DFT results

## Ta2V3Si [P63/mmc], crystal structure from r2SCAN
HSE06 + Boltzmann transport with a constant mean free path results
remark: not checked against measurements
transverse orbital magnetoresistance Δρ/ρ (averaged over three axes, with field times mean free path at 100 T nm): 2.1 %
transverse orbital magnetoresistance Δρ/ρ (averaged over three axes, with field times mean free path at 1000 T nm): 44 %
longitudinal orbital magnetoresistance Δρ/ρ (averaged over three axes, with field times mean free path at 100 T nm): 0.88 %
longitudinal orbital magnetoresistance Δρ/ρ (averaged over three axes, with field times mean free path at 1000 T nm): 19 %

## Bi2Nb3S6 [P63/mcm], crystal structure from r2SCAN
HSE06 + Boltzmann transport with a constant mean free path results
remark: not checked against measurements
transverse orbital magnetoresistance Δρ/ρ (averaged over three axes, with field times mean free path at 100 T nm): 0.91 %
transverse orbital magnetoresistance Δρ/ρ (averaged over three axes, with field times mean free path at 1000 T nm): 25 %
longitudinal orbital magnetoresistance Δρ/ρ (averaged over three axes, with field times mean free path at 100 T nm): 0.11 %
longitudinal orbital magnetoresistance Δρ/ρ (averaged over three axes, with field times mean free path at 1000 T nm): 1.9 %

## Sc3MgRu2 [P4/mmm], crystal structure from r2SCAN
LAK + Boltzmann transport with a constant mean free path results
remark: not checked against measurements
transverse orbital magnetoresistance Δρ/ρ (averaged over three axes, with field times mean free path at 100 T nm): 1.3 %
transverse orbital magnetoresistance Δρ/ρ (averaged over three axes, with field times mean free path at 1000 T nm): 28 %
longitudinal orbital magnetoresistance Δρ/ρ (averaged over three axes, with field times mean free path at 100 T nm): 0.19 %
longitudinal orbital magnetoresistance Δρ/ρ (averaged over three axes, with field times mean free path at 1000 T nm): 4.8 %

## BaAuSn3 [I4mm], crystal structure from r2SCAN
LAK + Boltzmann transport with a constant mean free path results
remark: not checked against measurements
transverse orbital magnetoresistance Δρ/ρ (averaged over three axes, with field times mean free path at 100 T nm): 1.3 %
transverse orbital magnetoresistance Δρ/ρ (averaged over three axes, with field times mean free path at 1000 T nm): 23 %
longitudinal orbital magnetoresistance Δρ/ρ (averaged over three axes, with field times mean free path at 100 T nm): 0.38 %
longitudinal orbital magnetoresistance Δρ/ρ (averaged over three axes, with field times mean free path at 1000 T nm): 3.8 %

## Lu3Pt4 [R-3], crystal structure from r2SCAN
LAK + Boltzmann transport with a constant mean free path results
remark: not checked against measurements
transverse orbital magnetoresistance Δρ/ρ (averaged over three axes, with field times mean free path at 100 T nm): 2.7 %
transverse orbital magnetoresistance Δρ/ρ (averaged over three axes, with field times mean free path at 1000 T nm): 59 %
longitudinal orbital magnetoresistance Δρ/ρ (averaged over three axes, with field times mean free path at 100 T nm): 1.4 %
longitudinal orbital magnetoresistance Δρ/ρ (averaged over three axes, with field times mean free path at 1000 T nm): 25 %

## face-centered cubic silver, crystal structure from r2SCAN
r2SCAN + Boltzmann transport with a constant mean free path results
remark: not checked against measurements
transverse orbital magnetoresistance Δρ/ρ (averaged over three axes, with field times mean free path at 100 T nm): 0.042 %
transverse orbital magnetoresistance Δρ/ρ (averaged over three axes, with field times mean free path at 1000 T nm): 2.1 %
longitudinal orbital magnetoresistance Δρ/ρ (averaged over three axes, with field times mean free path at 100 T nm): 0.082 %
longitudinal orbital magnetoresistance Δρ/ρ (averaged over three axes, with field times mean free path at 1000 T nm): 4.2 %

## TiNi2Cu [Pmmn], r2SCAN structure, axes a < c < b
HSE06 + Boltzmann transport with a constant mean free path results
remark: not checked against measurements
transverse orbital magnetoresistance Δρ/ρ (averaged over three axes, with field times mean free path at 100 T nm): 0.60 %
transverse orbital magnetoresistance Δρ/ρ (averaged over three axes, with field times mean free path at 1000 T nm): 26 %
longitudinal orbital magnetoresistance Δρ/ρ (averaged over three axes, with field times mean free path at 100 T nm): 0.25 %
longitudinal orbital magnetoresistance Δρ/ρ (averaged over three axes, with field times mean free path at 1000 T nm): 6.7 %

## La4Rh3 [I-43d], r2SCAN structure
r2SCAN + Boltzmann transport with a constant mean free path results
remark: not checked against measurements
transverse orbital magnetoresistance Δρ/ρ (averaged over three axes, with field times mean free path at 100 T nm): 2.9 %
transverse orbital magnetoresistance Δρ/ρ (averaged over three axes, with field times mean free path at 1000 T nm): 63 %
longitudinal orbital magnetoresistance Δρ/ρ (averaged over three axes, with field times mean free path at 100 T nm): 1.8 %
longitudinal orbital magnetoresistance Δρ/ρ (averaged over three axes, with field times mean free path at 1000 T nm): 18 %

## TlCu4S3 [P4/mmm], r2SCAN structure
PBEsol + Boltzmann transport with a constant mean free path results
remark: not checked against measurements
transverse orbital magnetoresistance Δρ/ρ (averaged over three axes, with field times mean free path at 100 T nm): 1.7 %
transverse orbital magnetoresistance Δρ/ρ (averaged over three axes, with field times mean free path at 1000 T nm): 55 %
longitudinal orbital magnetoresistance Δρ/ρ (averaged over three axes, with field times mean free path at 100 T nm): 0.76 %
longitudinal orbital magnetoresistance Δρ/ρ (averaged over three axes, with field times mean free path at 1000 T nm): 16 %

## A15 Nb3Pt [Pm-3n], crystal structure from r2SCAN
LAK + Boltzmann transport with a constant mean free path results
remark: not checked against measurements; the lattice has imaginary phonons at 295 K in one or more functionals
transverse orbital magnetoresistance Δρ/ρ (averaged over three axes, with field times mean free path at 100 T nm): 3.4 %
transverse orbital magnetoresistance Δρ/ρ (averaged over three axes, with field times mean free path at 1000 T nm): 88 %
longitudinal orbital magnetoresistance Δρ/ρ (averaged over three axes, with field times mean free path at 100 T nm): 1.4 %
longitudinal orbital magnetoresistance Δρ/ρ (averaged over three axes, with field times mean free path at 1000 T nm): 23 %

## LaPtSi2 [Cmcm], r2SCAN-optimized geometry with lattice parameters c < a < b
r2SCAN + Boltzmann transport with a constant mean free path results
remark: not checked against measurements
transverse orbital magnetoresistance Δρ/ρ (averaged over three axes, with field times mean free path at 100 T nm): 2.1 %
transverse orbital magnetoresistance Δρ/ρ (averaged over three axes, with field times mean free path at 1000 T nm): 44 %
longitudinal orbital magnetoresistance Δρ/ρ (averaged over three axes, with field times mean free path at 100 T nm): 0.82 %
longitudinal orbital magnetoresistance Δρ/ρ (averaged over three axes, with field times mean free path at 1000 T nm): 14 %

## Ti3O [P-31c], crystal structure from r2SCAN
LAK + Boltzmann transport with a constant mean free path results
remark: not checked against measurements
transverse orbital magnetoresistance Δρ/ρ (averaged over three axes, with field times mean free path at 100 T nm): 1.7 %
transverse orbital magnetoresistance Δρ/ρ (averaged over three axes, with field times mean free path at 1000 T nm): 45 %
longitudinal orbital magnetoresistance Δρ/ρ (averaged over three axes, with field times mean free path at 100 T nm): 0.73 %
longitudinal orbital magnetoresistance Δρ/ρ (averaged over three axes, with field times mean free path at 1000 T nm): 15 %

## AgTe3 [Im-3m], crystal structure from r2SCAN
r2SCAN + Boltzmann transport with a constant mean free path results
remark: not checked against measurements; without dispersion, so weakly bound layers or chains may lie too far apart; the lattice has imaginary phonons at 295 K in one or more functionals
transverse orbital magnetoresistance Δρ/ρ (averaged over three axes, with field times mean free path at 100 T nm): 4.4 %
transverse orbital magnetoresistance Δρ/ρ (averaged over three axes, with field times mean free path at 1000 T nm): 66 %
longitudinal orbital magnetoresistance Δρ/ρ (averaged over three axes, with field times mean free path at 100 T nm): 1.5 %
longitudinal orbital magnetoresistance Δρ/ρ (averaged over three axes, with field times mean free path at 1000 T nm): 14 %

## Nb5Ga4 [P63/mcm], r2SCAN structure
PBEsol + Boltzmann transport with a constant mean free path results
remark: not checked against measurements
transverse orbital magnetoresistance Δρ/ρ (averaged over three axes, with field times mean free path at 100 T nm): 5.2 %
transverse orbital magnetoresistance Δρ/ρ (averaged over three axes, with field times mean free path at 1000 T nm): 100 %
longitudinal orbital magnetoresistance Δρ/ρ (averaged over three axes, with field times mean free path at 100 T nm): 2.5 %
longitudinal orbital magnetoresistance Δρ/ρ (averaged over three axes, with field times mean free path at 1000 T nm): 28 %

## Zr5CdPb3 [P63/mcm], r2SCAN structure
r2SCAN + Boltzmann transport with a constant mean free path results
remark: not checked against measurements
transverse orbital magnetoresistance Δρ/ρ (averaged over three axes, with field times mean free path at 100 T nm): 3.2 %
transverse orbital magnetoresistance Δρ/ρ (averaged over three axes, with field times mean free path at 1000 T nm): 78 %
longitudinal orbital magnetoresistance Δρ/ρ (averaged over three axes, with field times mean free path at 100 T nm): 1.9 %
longitudinal orbital magnetoresistance Δρ/ρ (averaged over three axes, with field times mean free path at 1000 T nm): 29 %

## Li7Sn2 [Cmmm], r2SCAN structure, axes c < a < b
r2SCAN + SOC + Boltzmann transport with a constant mean free path results
remark: not checked against measurements
transverse orbital magnetoresistance Δρ/ρ (averaged over three axes, with field times mean free path at 100 T nm): 1.7 %
transverse orbital magnetoresistance Δρ/ρ (averaged over three axes, with field times mean free path at 1000 T nm): 55 %
longitudinal orbital magnetoresistance Δρ/ρ (averaged over three axes, with field times mean free path at 100 T nm): 0.52 %
longitudinal orbital magnetoresistance Δρ/ρ (averaged over three axes, with field times mean free path at 1000 T nm): 18 %

## MoPt2 [Immm], relaxed using the r2SCAN functional, a the shortest axis and c the longest
LAK + Boltzmann transport with a constant mean free path results
remark: not checked against measurements; the lattice has imaginary phonons at 295 K in one or more functionals
transverse orbital magnetoresistance Δρ/ρ (averaged over three axes, with field times mean free path at 100 T nm): 0.76 %
transverse orbital magnetoresistance Δρ/ρ (averaged over three axes, with field times mean free path at 1000 T nm): 25 %
longitudinal orbital magnetoresistance Δρ/ρ (averaged over three axes, with field times mean free path at 100 T nm): 0.36 %
longitudinal orbital magnetoresistance Δρ/ρ (averaged over three axes, with field times mean free path at 1000 T nm): 13 %

## fluorite-type PtSn2, crystal structure from r2SCAN
LAK + Boltzmann transport with a constant mean free path results
remark: not checked against measurements
transverse orbital magnetoresistance Δρ/ρ (averaged over three axes, with field times mean free path at 100 T nm): 1.0 %
transverse orbital magnetoresistance Δρ/ρ (averaged over three axes, with field times mean free path at 1000 T nm): 37 %
longitudinal orbital magnetoresistance Δρ/ρ (averaged over three axes, with field times mean free path at 100 T nm): 0.52 %
longitudinal orbital magnetoresistance Δρ/ρ (averaged over three axes, with field times mean free path at 1000 T nm): 9.0 %

## Pd5SnSi [P4/mmm], crystal structure from r2SCAN
r2SCAN + SOC + Boltzmann transport with a constant mean free path results
remark: not checked against measurements
transverse orbital magnetoresistance Δρ/ρ (averaged over three axes, with field times mean free path at 100 T nm): 2.6 %
transverse orbital magnetoresistance Δρ/ρ (averaged over three axes, with field times mean free path at 1000 T nm): 61 %
longitudinal orbital magnetoresistance Δρ/ρ (averaged over three axes, with field times mean free path at 100 T nm): 0.69 %
longitudinal orbital magnetoresistance Δρ/ρ (averaged over three axes, with field times mean free path at 1000 T nm): 17 %

## Ca2Pd2Ag [Immm], relaxed using the r2SCAN functional, a the shortest axis and c the longest
r2SCAN + SOC + Boltzmann transport with a constant mean free path results
remark: not checked against measurements
transverse orbital magnetoresistance Δρ/ρ (averaged over three axes, with field times mean free path at 100 T nm): 0.80 %
transverse orbital magnetoresistance Δρ/ρ (averaged over three axes, with field times mean free path at 1000 T nm): 32 %
longitudinal orbital magnetoresistance Δρ/ρ (averaged over three axes, with field times mean free path at 100 T nm): 0.25 %
longitudinal orbital magnetoresistance Δρ/ρ (averaged over three axes, with field times mean free path at 1000 T nm): 8.6 %

## Zr3Au2Al [Fd-3m], r2SCAN structure
LAK + Boltzmann transport with a constant mean free path results
remark: not checked against measurements
transverse orbital magnetoresistance Δρ/ρ (averaged over three axes, with field times mean free path at 100 T nm): 6.9 %
transverse orbital magnetoresistance Δρ/ρ (averaged over three axes, with field times mean free path at 1000 T nm): 120 %
longitudinal orbital magnetoresistance Δρ/ρ (averaged over three axes, with field times mean free path at 100 T nm): 4.2 %
longitudinal orbital magnetoresistance Δρ/ρ (averaged over three axes, with field times mean free path at 1000 T nm): 49 %

## NiPdP [P-62m], crystal structure from r2SCAN
PBEsol + Boltzmann transport with a constant mean free path results
remark: not checked against measurements
transverse orbital magnetoresistance Δρ/ρ (averaged over three axes, with field times mean free path at 100 T nm): 2.0 %
transverse orbital magnetoresistance Δρ/ρ (averaged over three axes, with field times mean free path at 1000 T nm): 52 %
longitudinal orbital magnetoresistance Δρ/ρ (averaged over three axes, with field times mean free path at 100 T nm): 1.0 %
longitudinal orbital magnetoresistance Δρ/ρ (averaged over three axes, with field times mean free path at 1000 T nm): 19 %

## Ca2Pt2Cd [Immm], relaxed using the r2SCAN functional, a the shortest axis and c the longest
r2SCAN + Boltzmann transport with a constant mean free path results
remark: not checked against measurements
transverse orbital magnetoresistance Δρ/ρ (averaged over three axes, with field times mean free path at 100 T nm): 0.77 %
transverse orbital magnetoresistance Δρ/ρ (averaged over three axes, with field times mean free path at 1000 T nm): 26 %
longitudinal orbital magnetoresistance Δρ/ρ (averaged over three axes, with field times mean free path at 100 T nm): 0.28 %
longitudinal orbital magnetoresistance Δρ/ρ (averaged over three axes, with field times mean free path at 1000 T nm): 7.7 %

## Rh3Te2 [Cmcm], r2SCAN-relaxed structure, a < c < b
r2SCAN + SOC + Boltzmann transport with a constant mean free path results
remark: not checked against measurements
transverse orbital magnetoresistance Δρ/ρ (averaged over three axes, with field times mean free path at 100 T nm): 3.2 %
transverse orbital magnetoresistance Δρ/ρ (averaged over three axes, with field times mean free path at 1000 T nm): 62 %
longitudinal orbital magnetoresistance Δρ/ρ (averaged over three axes, with field times mean free path at 100 T nm): 1.2 %
longitudinal orbital magnetoresistance Δρ/ρ (averaged over three axes, with field times mean free path at 1000 T nm): 17 %

## cubic Laves phase Al2La [Fd-3m], r2SCAN structure
PBEsol + Boltzmann transport with a constant mean free path results
remark: not checked against measurements
transverse orbital magnetoresistance Δρ/ρ (averaged over three axes, with field times mean free path at 100 T nm): 1.8 %
transverse orbital magnetoresistance Δρ/ρ (averaged over three axes, with field times mean free path at 1000 T nm): 36 %
longitudinal orbital magnetoresistance Δρ/ρ (averaged over three axes, with field times mean free path at 100 T nm): 0.59 %
longitudinal orbital magnetoresistance Δρ/ρ (averaged over three axes, with field times mean free path at 1000 T nm): 13 %

## Lu2Zn17 [R-3m], crystal structure from r2SCAN
r2SCAN + SOC + Boltzmann transport with a constant mean free path results
remark: not checked against measurements
transverse orbital magnetoresistance Δρ/ρ (averaged over three axes, with field times mean free path at 100 T nm): 4.6 %
transverse orbital magnetoresistance Δρ/ρ (averaged over three axes, with field times mean free path at 1000 T nm): 95 %
longitudinal orbital magnetoresistance Δρ/ρ (averaged over three axes, with field times mean free path at 100 T nm): 2.5 %
longitudinal orbital magnetoresistance Δρ/ρ (averaged over three axes, with field times mean free path at 1000 T nm): 33 %

## LaAuIn [P-62m], r2SCAN structure
HSE06 + Boltzmann transport with a constant mean free path results
remark: not checked against measurements
transverse orbital magnetoresistance Δρ/ρ (averaged over three axes, with field times mean free path at 100 T nm): 0.56 %
transverse orbital magnetoresistance Δρ/ρ (averaged over three axes, with field times mean free path at 1000 T nm): 25 %
longitudinal orbital magnetoresistance Δρ/ρ (averaged over three axes, with field times mean free path at 100 T nm): 0.19 %
longitudinal orbital magnetoresistance Δρ/ρ (averaged over three axes, with field times mean free path at 1000 T nm): 7.5 %

## LaIr3 [R-3m], crystal structure from r2SCAN
r2SCAN + Boltzmann transport with a constant mean free path results
remark: not checked against measurements
transverse orbital magnetoresistance Δρ/ρ (averaged over three axes, with field times mean free path at 100 T nm): 3.9 %
transverse orbital magnetoresistance Δρ/ρ (averaged over three axes, with field times mean free path at 1000 T nm): 82 %
longitudinal orbital magnetoresistance Δρ/ρ (averaged over three axes, with field times mean free path at 100 T nm): 1.9 %
longitudinal orbital magnetoresistance Δρ/ρ (averaged over three axes, with field times mean free path at 1000 T nm): 31 %

## Al4Ca [I4/mmm], crystal structure from r2SCAN
r2SCAN + Boltzmann transport with a constant mean free path results
remark: not checked against measurements
transverse orbital magnetoresistance Δρ/ρ (averaged over three axes, with field times mean free path at 100 T nm): 3.9 %
transverse orbital magnetoresistance Δρ/ρ (averaged over three axes, with field times mean free path at 1000 T nm): 85 %
longitudinal orbital magnetoresistance Δρ/ρ (averaged over three axes, with field times mean free path at 100 T nm): 2.1 %
longitudinal orbital magnetoresistance Δρ/ρ (averaged over three axes, with field times mean free path at 1000 T nm): 29 %

## Rh3Ga5 [P-1], relaxed using the r2SCAN functional, a the shortest axis and c the longest
PBEsol + Boltzmann transport with a constant mean free path results
remark: not checked against measurements
transverse orbital magnetoresistance Δρ/ρ (averaged over three axes, with field times mean free path at 100 T nm): 2.3 %
transverse orbital magnetoresistance Δρ/ρ (averaged over three axes, with field times mean free path at 1000 T nm): 72 %
longitudinal orbital magnetoresistance Δρ/ρ (averaged over three axes, with field times mean free path at 100 T nm): 0.87 %
longitudinal orbital magnetoresistance Δρ/ρ (averaged over three axes, with field times mean free path at 1000 T nm): 18 %

## Ni2Ga3 [P-3m1], crystal structure from r2SCAN
r2SCAN + Boltzmann transport with a constant mean free path results
remark: not checked against measurements
transverse orbital magnetoresistance Δρ/ρ (averaged over three axes, with field times mean free path at 100 T nm): 0.78 %
transverse orbital magnetoresistance Δρ/ρ (averaged over three axes, with field times mean free path at 1000 T nm): 24 %
longitudinal orbital magnetoresistance Δρ/ρ (averaged over three axes, with field times mean free path at 100 T nm): 0.36 %
longitudinal orbital magnetoresistance Δρ/ρ (averaged over three axes, with field times mean free path at 1000 T nm): 7.4 %

## LaAg2 [Imma], relaxed using the r2SCAN functional, a the shortest axis and c the longest
r2SCAN + SOC + Boltzmann transport with a constant mean free path results
remark: not checked against measurements
transverse orbital magnetoresistance Δρ/ρ (averaged over three axes, with field times mean free path at 100 T nm): 2.7 %
transverse orbital magnetoresistance Δρ/ρ (averaged over three axes, with field times mean free path at 1000 T nm): 67 %
longitudinal orbital magnetoresistance Δρ/ρ (averaged over three axes, with field times mean free path at 100 T nm): 0.86 %
longitudinal orbital magnetoresistance Δρ/ρ (averaged over three axes, with field times mean free path at 1000 T nm): 19 %